{"compound": "tetragonal AlAg2BaS4", "space_group": "I-42m", "method": "PET-MAD-S 1.6 (machine-learned potential)", "elastic stiffness constant C44 [GPa]": 19.57, "VRH Poisson's ratio": 0.323, "v_L (polycrystal) [km/s]": 4.375, "isotropic aggregate V_S [km/s]": 2.238, "Θ_D (elastic) [K]": 262.8}
{"compound": "trigonal Hf3S4Te2", "space_group": "P3m1", "method": "MACE-MPA-0 (machine-learned potential)", "remark": "doubtful: it includes the strain energy of another functional's geometry", "formation energy from the elements [eV/atom]": -1.32}